Q: What does DFT-PBEsol give for AgBiOTe [No. 129]?
A: The elastic constant C44 is 35.25 GPa.

Task: estimate the PET-OMAD-S (machine-learned potential) result for MoSiC2 [No. 186].
Answer: elastic constant C44 49.45 GPa, ν_VRH 0.340, polycrystalline longitudinal elastic wave velocity vl 7.625 km s⁻¹, shear sound speed (polycrystalline) 3.754 km s⁻¹ and θD from elastic constants 556.9 K

Task: estimate the MACE-MPA-0 (machine-learned potential) result for ordered Cd0.5Zn0.5SnO3 [No. 146].
Answer: elastic constant C44 17.75 GPa, ν_VRH 0.374, polycrystalline longitudinal elastic wave velocity vl 5.128 km s⁻¹, shear sound speed (polycrystalline) 2.303 km s⁻¹ and θD from elastic constants 331.9 K

Q: What does PET-MAD-S 1.6 (machine-learned potential) give for ZnSiN2 (zinc silicon nitride) [No. 156]?
A: The elastic constant C44 is 83.62 GPa.

Q: What does DFT-PBEsol give for Cd2In2AlGaO8 [R3m]?
A: The elastic constant C44 is 24.39 GPa and the max. Γ phonon freq. (computed cell) is 719.6 1/cm.

Task: estimate the PET-MAD-S 1.6+D3(BJ) (machine-learned potential) result for ordered Mg0.25Zn0.75I2 [No. 164].
Answer: elastic constant C44 6.25 GPa, max. Γ phonon freq. (computed cell) 232.6 1/cm, excess enthalpy over a mechanical mixture of P-3m1 MgI2 and P-3m1 ZnI2 2.531 meV/atom and ν_VRH 0.265

Q: What does PET-OMat-S (machine-learned potential) give for Ti2ZrCN2 [I4mm]?
A: The elastic constant C44 is 145.3 GPa, the ν_VRH is 0.233, the polycrystalline longitudinal elastic wave velocity vl is 8.865 km s⁻¹, the shear sound speed (polycrystalline) is 5.228 km s⁻¹ and the θD from elastic constants is 780.4 K.

Q: What does DFT-PBE give for Ti2MnCo [No. 123]?
A: The elastic constant C44 is 59.75 GPa and the largest local magnetic moment (spin contribution) is 0.376 μ_B.

Q: What does PET-OMAD-S (machine-learned potential) give for ordered Be5Hf0.5Zr0.5 [No. 191]?
A: The elastic constant C44 is 147.4 GPa, the max. Γ phonon freq. (computed cell) is 721.5 1/cm, the excess enthalpy over a mechanical mixture of P6/mmm Be5Zr and P6/mmm Be5Hf is 0.028 meV/atom, the ν_VRH is 0.156, the polycrystalline longitudinal elastic wave velocity vl is 7.113 km s⁻¹ and the shear sound speed (polycrystalline) is 4.542 km s⁻¹.

Task: estimate the DFT-PBEsol result for NiCuAl [No. 107].
Answer: elastic constant C44 117.8 GPa

Q: What does MACE-MPA-0 (machine-learned potential) give for Pb2HfRuO6 [No. 123]?
A: The elastic constant C44 is 60.65 GPa and the max. Γ phonon freq. (computed cell) is 757.7 1/cm.

Q: What does MACE-MPA-0 (machine-learned potential) give for MgZnCd4O6 [No. 156]?
A: The elastic constant C44 is 19.10 GPa, the max. Γ phonon freq. (computed cell) is 541.7 1/cm and the excess enthalpy over a mechanical mixture of P3m1 MgZn5O6 and P3m1 MgCd5O6 is 19.00 meV/atom.

Task: estimate the PET-MAD-S 1.6 (machine-learned potential) result for Ti2N (dititanium nitride) [No. 166].
Answer: elastic constant C44 32.23 GPa, ν_VRH 0.324, polycrystalline longitudinal elastic wave velocity vl 7.236 km s⁻¹, shear sound speed (polycrystalline) 3.692 km s⁻¹ and θD from elastic constants 531.3 K

Task: estimate the MACE-MPA-0 (machine-learned potential) result for Bi2RuFeO6 [R3].
Answer: elastic constant C44 45.10 GPa

Task: estimate the MACE-MPA-0 (machine-learned potential) result for AgInAsCl [No. 156].
Answer: elastic constant C44 7.09 GPa and ν_VRH 0.364

Q: What does PET-OMat-S (machine-learned potential) give for Sn3GeTe3Se [R3m]?
A: The elastic constant C44 is 24.15 GPa, the max. Γ phonon freq. (computed cell) is 132.8 1/cm, the excess enthalpy over a mechanical mixture of R3m Sn3GeTe4 and R3m Sn3GeSe4 is 4.851 meV/atom, the ν_VRH is 0.271, the polycrystalline longitudinal elastic wave velocity vl is 2.865 km s⁻¹ and the shear sound speed (polycrystalline) is 1.605 km s⁻¹.

Q: What does MACE-MPA-0 (machine-learned potential) give for ordered In0.8Ga0.2Sb [No. 119]?
A: The elastic constant C44 is 26.73 GPa, the ν_VRH is 0.308, the empirically estimated Vickers hardness is 2.807 GPa, the polycrystalline longitudinal elastic wave velocity vl is 3.513 km s⁻¹, the shear sound speed (polycrystalline) is 1.850 km s⁻¹ and the θD from elastic constants is 188.7 K.

Q: What does SevenNet-l3i5 (machine-learned potential) give for ordered In0.6Ga0.4P0.4As0.6 [No. 160]?
A: The elastic constant C44 is 25.15 GPa, the ν_VRH is 0.282 and the empirically estimated Vickers hardness is 4.359 GPa.

Task: estimate the DFT-PBE result for TlSe-type thallium indium telluride.
Answer: elastic constant C44 10.55 GPa, ν_VRH 0.268, polycrystalline longitudinal elastic wave velocity vl 2.219 km s⁻¹, shear sound speed (polycrystalline) 1.249 km s⁻¹ and θD from elastic constants 127.3 K
Measurements on it find a Debye temperature of 148 K (TlSe type).

Task: estimate the MACE-MPA-0+D3(BJ) (machine-learned potential) result for GaLuIn2O6 [No. 146].
Answer: elastic constant C44 70.01 GPa, max. Γ phonon freq. (computed cell) 621.7 1/cm, excess enthalpy over a mechanical mixture of R3 GaIn3O6 and R3 GaLu3O6 2.420 meV/atom, ν_VRH 0.319, polycrystalline longitudinal elastic wave velocity vl 5.830 km s⁻¹ and shear sound speed (polycrystalline) 3.008 km s⁻¹

Task: estimate the MACE-MPA-0 (machine-learned potential) result for MnFeNi2 [No. 119].
Answer: elastic constant C44 115.5 GPa, ν_VRH 0.270, polycrystalline longitudinal elastic wave velocity vl 5.807 km s⁻¹, shear sound speed (polycrystalline) 3.260 km s⁻¹ and θD from elastic constants 476.6 K

Task: estimate the PET-OMat-S (machine-learned potential) result for ordered In0.8Al0.2P0.4As0.6 [No. 160].
Answer: elastic constant C44 25.81 GPa, ν_VRH 0.272, empirically estimated Vickers hardness 4.410 GPa, polycrystalline longitudinal elastic wave velocity vl 4.436 km s⁻¹, shear sound speed (polycrystalline) 2.482 km s⁻¹ and θD from elastic constants 273.9 K

Q: What does PET-OMAD-S (machine-learned potential) give for Si3Ge2Sn [No. 156]?
A: The elastic constant C44 is 31.01 GPa, the ν_VRH is 0.274, the empirically estimated Vickers hardness is 5.463 GPa, the polycrystalline longitudinal elastic wave velocity vl is 5.276 km s⁻¹, the shear sound speed (polycrystalline) is 2.945 km s⁻¹ and the θD from elastic constants is 342.7 K.

Task: estimate the SevenNet-l3i5 (machine-learned potential) result for NaCoOTe [R3m].
Answer: elastic constant C44 17.48 GPa, ν_VRH 0.388, polycrystalline longitudinal elastic wave velocity vl 3.558 km s⁻¹, shear sound speed (polycrystalline) 1.524 km s⁻¹ and θD from elastic constants 199.0 K

Task: estimate the MACE-MPA-0 (machine-learned potential) result for Nb4C3N [No. 187].
Answer: elastic constant C44 50.40 GPa and ν_VRH 0.371

Task: estimate the SevenNet-0 (machine-learned potential) result for HfTa2C3 [No. 164].
Answer: elastic constant C44 176.7 GPa

Task: estimate the SevenNet-l3i5 (machine-learned potential) result for LiNbS3 [No. 148].
Answer: elastic constant C44 11.33 GPa, ν_VRH 0.313, polycrystalline longitudinal elastic wave velocity vl 4.170 km s⁻¹, shear sound speed (polycrystalline) 2.177 km s⁻¹ and θD from elastic constants 266.3 K

Q: What does PET-OMAD-S (machine-learned potential) give for Na3PSe4 [P-421c]?
A: The elastic constant C44 is 8.87 GPa and the max. Γ phonon freq. (computed cell) is 427.2 1/cm.

Q: What does SevenNet-0 (machine-learned potential) give for HfZrTiN3 [P3m1]?
A: The elastic constant C44 is 146.3 GPa, the ν_VRH is 0.325, the polycrystalline longitudinal elastic wave velocity vl is 6.812 km s⁻¹, the shear sound speed (polycrystalline) is 3.466 km s⁻¹ and the θD from elastic constants is 516.8 K.

Q: What does PET-OMat-S+D3(BJ) (machine-learned potential) give for ordered Ga0.5In0.5As0.125P0.375Sb0.5 [No. 156]?
A: The elastic constant C44 is 21.30 GPa, the max. Γ phonon freq. (computed cell) is 330.4 1/cm, the excess enthalpy over a mechanical mixture of P3m1 GaInAsSb and P3m1 GaInPSb is 0.162 meV/atom, the ν_VRH is 0.288, the empirically estimated Vickers hardness is 4.073 GPa and the polycrystalline longitudinal elastic wave velocity vl is 4.154 km s⁻¹.

Task: estimate the PET-OMat-S (machine-learned potential) result for In3Ga2P4As [R3m].
Answer: elastic constant C44 30.48 GPa, ν_VRH 0.263 and empirically estimated Vickers hardness 5.158 GPa

Task: estimate the SevenNet-l3i5 (machine-learned potential) result for ordered In0.5GaAl0.5O3 [No. 146].
Answer: elastic constant C44 69.80 GPa, max. Γ phonon freq. (computed cell) 647.4 1/cm, excess enthalpy over a mechanical mixture of R3 Ga3AlO6 and R3 In3AlO6 16.22 meV/atom, ν_VRH 0.310, polycrystalline longitudinal elastic wave velocity vl 7.030 km s⁻¹ and shear sound speed (polycrystalline) 3.687 km s⁻¹